crystal & space group & case & method & remark & result \\
\hline
interstitial H near the Si(110)/SiO2 interface & - & 0.2 Å from interface 1 into the Si, q = +1: bonded to 1 Si, q = -1: bonded to 1 Si & HISS & one site in one model; its depth differs with its charge; the same calculation in HSE06 missed its lab check & effective electron correlation energy, U_eff, of the defect in charge state 0 -0.68 eV \\
zinc-blende InP & F-43m & H on P's site, neutral, H relaxed off the site, like an interstitial beside a vacancy & PBEsol & - & on-site force constant of H along the softest direction 1.1 eV/Å²; middle eigenvalue of the on-site force-constant matrix of H 1.4 eV/Å²; largest eigenvalue of the on-site force-constant matrix of H 3.9 eV/Å² \\
gas-phase reaction Al(CH3CH(CH2)CH3)2(Me-amd) → AlH(CH3CH(CH2)CH3)(Me-amd) + CH3C(CH2)CH3 & - & Me-amd: N,N'-dimethylacetamidinate & optB88-vdW//PBE0-D3(BJ) & not checked against measurements & enthalpy of reaction at 298 K 93.7 kJ/mol \\
amorphous InGaZnO4 with a low mass density of 5.24 g cm⁻³ & - & H atom (neighbours Ga at 1.65 Å (which has 4 O), Zn at 1.72 Å (3 O); nearest O at 2.76 and 2.77 Å) at an O vacancy holding one H (charge -1; as H on metal; the missing O was bonded to 1 In, 1 Ga and 1 Zn; nearest metals Ga at 1.7 Å, Zn at 1.9 Å, Zn at 2.9 Å, In at 3.2 Å and In at 3.6 Å) & LAK on r²SCAN geometries & such values missed their lab check, which had only other elements; a learned potential made the glass; it may ionize in a larger cell; metals trap two of the electrons, and in HSE06 such forms are almost never as stable as charge +1 & nuclear quadrupole coupling constant C_Q of ²H 0.087 MHz; electric field gradient asymmetry parameter 0.10 \\
N_O defect in a-In-Ga-Zn-O with a cation ratio of In:Ga:Zn = 2:1:1 & - & mean value over the sites & r2SCAN & a learned potential made the glass; not checked against measurements, and a related check on crystals missed & V_O filling energy per ½N2 (charge 0 vacant, -1 occupied, εF at the CBM, negative if energy is released) 0.50 eV; V_O filling energy per ½N2 (charge +2 vacant, -1 occupied, εF at the CBM, negative if energy is released) 0.82 eV \\
NH2/NH-terminated β-Si3N4(0001) with 6.0 NH2 nm⁻² and 6.0 NH nm⁻² & - & F atom (in C2F3O2, which has no bond to the surface; bonded to C; one of 3 alike) of reacted CF3COOH (split into C2F3O2 (with no bond to the surface) and H (on N)), adsorbed at a surface density of 0.67 × 10¹⁴ per cm² & r²SCAN ΔSCF on r²SCAN+rVV10 geometries & not checked against measurements; other products may be lower & F 1s core-level shift with respect to C-bound F in gaseous CF3COOH -2.53 eV; initial-state term of ΔEB(F 1s) relative to F attached to C in CF3COOH gas -1.52 eV; screening contribution to the F 1s binding energy shift with respect to F bound to C in gaseous CF3COOH -1.01 eV \\
2H-molybdenum ditelluride & - & substitutional tungsten on the molybdenum site & r²SCAN+rVV10 & - & QTAIM charge of the W atom with the defect in the 0 charge state 0.72 e \\
[In(H2O)6]³⁺ + C2H2N3⁻ ⇌ [In(C2H3N3)(OH)(H2O)4]²⁺ + H2O in water & - & ligand, in any protonation state: 1,2,3-triazole & ωB97M-V/C-PCM//B3LYP-D4 with no outer waters & the same calculation in ωB97M-V/SMD missed its lab check & log stability constant (log₁₀ K) at 25 °C 24.2 \\
isolated slab with 6 metal-atom layers built from bulk P21/c HfO2 in the (100) orientation & - & 2 HF(ads) per side per cell, cell area 27 Å² & r²SCAN+rVV10 & not checked against measurements & average nearest-neighbour bond length in cation plane 1 counted inwards from the surface (mean of upper and lower faces) 2.105 angstrom; average nearest-neighbour bond length in cation plane 2 counted inwards from the surface (mean of upper and lower faces) 2.127 angstrom; average nearest-neighbour bond length in cation plane 3 counted inwards from the surface (mean of upper and lower faces) 2.126 angstrom \\
CH3CH2CH3* → CH3CHCH3* + H* on the Si-terminated NiSi2(111) surface & - & - & rev-vdW-DF2 & this method missed its lab check & reaction barrier measured from the adsorbed reactant 1.45 eV; ETS relative to the gas-phase reactant 1.16 eV \\
a-TiO2 (4.1 OH/nm²) & - & HfCl4 adsorbed on a full inhibitor layer of trimethoxy(propyl)silane (bound by Si(nPr)(OMe)3 + H* → SiC5H13O2* + CH4O; 2.0 per nm²), 10 Pa gas pressure, 1.46 nm² cell & transition-state theory on rev-vdW-DF2//r²SCAN+rVV10 & not checked against measurements; it binds more strongly between the inhibitors; one patch of a glass that a learned potential made; with estimated vibrations & log₁₀ of the equilibrium fractional surface coverage of the undissociated molecule at 250 °C, reactions excluded -3.3 \\
dissociative ionization of gas-phase ZnH(SH) by electron impact to give Zn(SH)⁺ + H + 2e⁻ & - & - & CCSD(T)//ωB97X-D3(BJ) & not checked against measurements & 0 K thermochemical threshold energy 11.49 eV \\
gas-phase dissociative ionization e⁻ + SnMe → Sn⁺ + CH3 + 2 e⁻ & - & - & CCSD(T)//ωB97X-D3(BJ) & not checked against measurements & 0 K thermochemical threshold energy 9.35 eV \\
Cl atom elimination upon electron attachment to isolated NFCl2 yielding NFCl⁻ as fragments held weakly together & - & - & ωB97M-V//ωB97X-D3(BJ) & not checked against measurements; a ground state's spin is unsure & 0 K thermochemical threshold energy -0.13 eV \\
an O vacancy near the interface of amorphous SiO2 on monolayer MoS2 & - & 2.5 Å into the amorphous SiO2 from interface 1, total charge 0, reaction: Si-Si + H2O → Si-OH + H-Si & r²SCAN+rVV10 & one path at one site in one model; not checked against measurements & backward barrier 3.36 eV \\
SnCl4/Ir(111), clean surface & - & coverage 0.98 per nm², reacted: split into SnCl3 (on Ir) and Cl (on Ir), 1 Sn-Cl bond opened & vdW-DF2 & the same calculation in r2SCAN+rVV10 missed its lab check; other products may be lower & reactive chemisorption energy, gas-phase reference (negative = exothermic) -2.38 eV \\
amorphous 1:4:1 indium-gallium-zinc oxide & - & Ga atom (neighbours O at 1.81, 1.85, 1.87 and 1.90 Å; nearest metal Ga at 3.19 Å; 6.79 Å from the defect) at an O vacancy holding one H (charge 0; as H on metal; the missing O was bonded to 1 In, 2 Ga and 1 Zn; nearest metals Ga at 1.8 Å, Zn at 2.1 Å, In at 2.3 Å, Ga at 2.5 Å and Ga at 3.5 Å) & HSE06 on r²SCAN geometries & a learned potential made the glass; it may ionize in a larger cell; this form is never the stable one in HSE06 & integrated s spin density within the atom's PAW sphere 0.010 electrons; p-orbital spin population in the atom's PAW sphere 0.006 electrons; d component of the site-projected spin magnetisation (PAW sphere) 0.001 electrons \\
gaseous GaH3(C2H4)⁻ & - & doublet, anion of: (ethylene)trihydridogallium & ωB97X-D3(BJ) & - & r(Ga-H) (center to ligand) 1.619 angstrom; center-to-ligand d_min(Ga–C) 2.093 angstrom; longest Ga–C distance from the central atom to a ligand 2.934 angstrom; smallest C2H4-Ga-H angle 100 degrees; largest C2H4-Ga-H angle 123 degrees; angle subtended at Ga by two H atoms 111 deg \\
gas-phase dissociative ionization e⁻ + pyridazine → C4H3N2 (SMILES [c]1ccnnc1) + H⁺ + 2 e⁻ & - & - & PBE0-D3(BJ)//ωB97X-D3(BJ) & - & 0 K thermochemical threshold energy 18.24 eV \\
tungsten & No. 229 & Sn substituting for W at the unstable stacking fault for 1/2[1-11] slip on (110) & r2SCAN & not checked against measurements & ΔE_seg (site adjacent to the fault plane, nearest position, negative = segregation favored) -0.969 eV; change in fault energy per 1% of sites, estimated for a dilute random solid solution -39.2 mJ/m² \\
(30-34) twin interface in WC-type MoP & - & - & LAK + Landauer transport & the same calculation in r2SCAN missed its lab check on pure metals' clean boundaries & specific resistance (resistance × area) 2.49 fΩ m²; R̄ 63.2 %; G/A (Landauer) 0.2538 ×10¹⁵ S/m² \\
Ta3N5 in non-crystalline form & - & reaction Ta-N + HF → Ta-F + H-N of one molecule with one Ta-N bond, for cleavage of one 1.96 Å bond selected for a low transition-state energy, where the attacked Ta has 5 N neighbors and the departing N has 3 Ta neighbors, with angles of 98° and 151° to the bond at that N & r²SCAN+rVV10 & this method missed its lab check on reaction energies; a learned potential made the glass; other bonds change too; the search is unsure in glasses with a metal; the molecule falls apart with no barrier; the attacked bond doesn't fully break & product-state energy with the free molecule plus empty glass as the zero of energy (negative = more stable) -0.91 eV \\
anti-CdI2-type dititanium oxide & - & r²SCAN geometry & HSE06 & - & ballistic conductance per unit area across the (0001) plane 0.591 ×10¹⁵ S/m²; ballistic conductance per unit area across the (10-10) plane 0.407 ×10¹⁵ S/m²; ballistic conductance per unit area across the (11-20) plane 0.395 ×10¹⁵ S/m²; ballistic conductance per unit area across the (10-11) plane 0.441 ×10¹⁵ S/m² \\
SnNi2Zr2 & No. 127 & r²SCAN geometry & r²SCAN with spin–orbit coupling + Boltzmann transport with a constant relaxation time & the same calculation in r2SCAN missed its lab check on Hall coefficients for a constant mean free path; the mean Hall coefficient's sign depends on the scattering that is assumed; so anisotropic that a polycrystal's value can lie far from the mean & ordinary Hall effect (OHE) coefficient in a weak a-axis magnetic field at 295 K (negative for electrons) 0.998 ×10⁻¹⁰ m³/C; ordinary part of the weak-field Hall coefficient at 295 K for H//c (RH < 0 if electron-like) -4.55 ×10⁻¹⁰ m³/C; low-field ordinary Hall constant at 295 K, averaged over field directions (positive if hole-like) -0.852 ×10⁻¹⁰ m³/C \\
a-SiO2 (4.1 OH/nm²) & - & reaction O-H* + AlEt3 → O-AlEt2* + C2H6 (AlEt3 = triethylaluminium), 10 Pa gas pressure, 1.45 nm² cell & transition-state theory on optB88-vdW//r²SCAN+rVV10 & r2SCAN+rVV10 missed its lab check on sticking probabilities; one patch of a glass that a learned potential made; the slab has a lower form & log10 of the site-normalized net reaction rate in s⁻¹ at 150 °C, with competing channels neglected 4.4; log10 of the site-normalized net reaction rate in s⁻¹ at 250 °C, with competing channels neglected 4.3; log10 of the site-normalized net reaction rate in s⁻¹ at 350 °C, with competing channels neglected 4.3; log10 of the site-normalized net reaction rate in s⁻¹ at 450 °C, with competing channels neglected 4.2 \\
the reaction cyclo[CH(SiCl)CHCHCHCH]* → cyclo[CH(Si)CHCHCHCH]* + Cl* on Si-terminated ZrSi2(021) (axes c < a < b) & - & - & r²SCAN+rVV10//rev-vdW-DF2 & not checked against measurements & ΔEr (each adsorbed species calculated separately) -0.78 eV \\
F-terminated Si(100)-(2×1) (one F per dimer atom) & - & etch step F2(g) → F (on a further Si) + F (on a further Si and its neighbour Si), with the surface's Si-Si parted (the first reaction of F2 near the C-Si dimer bond of (*Si)2(*SiF)CF; C in place of the reacting Si atom), computational cell spanning 1.18 nm² in the surface plane & r²SCAN+rVV10 & this method missed its lab check on barriers; another bond may react more easily & ΔE‡ relative to the adsorbed reactants 0.02 eV; ΔE‡ measured from the separated reactants -0.22 eV; backward barrier 5.86 eV; ΔE‡_overall (maximum of Ej − Ei with state j after state i) 0.02 eV \\
bare Ru(0001) & - & MoO2Cl2 adsorbed on a full inhibitor layer of trimethoxy(propyl)silane (bound by Si(nPr)(OMe)3 → SiC6H15O3* + ½ H2; 1.9 per nm²), 1.57 nm² cell, gas at 10 Pa & transition-state theory on r²SCAN+rVV10 & not checked against measurements; it binds more strongly between the inhibitors; the adsorbed precursor is ionized, so this holds only at about one per cell; with estimated vibrations & log₁₀ of the equilibrium fractional surface coverage of the undissociated molecule at 400 °C, reactions excluded -5.8 \\
hydrogen atom adsorbed on the (111) surface of platinum & - & H at its most stable site, 2.1 atoms/nm² & BEEF-vdW on rescaled rev-vdW-DF2 geometries & the same calculation in rev-vdW-DF2 missed its lab check on pure metals & hydrogen adsorption energy E_ads referenced to gas-phase 1/2 H2 (negative values are exothermic) -0.31 eV \\
gas-phase reaction Hf(NH2)3(NMe2) → Hf(NH2)2(NMe2) + NH2 & - & - & a collision-limit estimate on PBE0-D3(BJ) & not checked against measurements; a structure keeps a stray imaginary mode & log10 of the upper-bound first-order rate constant (s⁻¹) in the high-pressure limit at 200 °C -28.6; log10 of the upper-bound first-order rate constant (s⁻¹) in the high-pressure limit at 300 °C -20.5; log10 of the upper-bound first-order rate constant (s⁻¹) in the high-pressure limit at 400 °C -14.8 \\
YAG (Y3Al5O12) & Ia-3d & P on O's site & r2SCAN & - & QTAIM charge of the P atom with the defect in the +5 charge state 2.30 e; QTAIM charge of the P atom with the defect in the +3 charge state 0.68 e; QTAIM charge of the P atom with the defect in the +1 charge state -0.76 e; QTAIM charge of the P atom with the defect in the 0 charge state -1.46 e; QTAIM charge of the P atom with the defect in the -1 charge state -2.00 e \\
clean (01-12) surface of Cr2O3 & - & top Cr atom (originally bonded to 5 O) carrying 1 SCH3 (the surface has 1 H on its O atoms), simulation cell with a 1.32 nm² cross-section parallel to the surface & r²SCAN+rVV10 & - & Bader charge on Cr 1.76 e; Σq_Bader over the ligands -0.50 e; outward displacement of the Cr atom 0.17 angstrom; shortest bond length between the Cr atom and the surface 1.91 angstrom; no. of Cr-surface bonds left 5 \\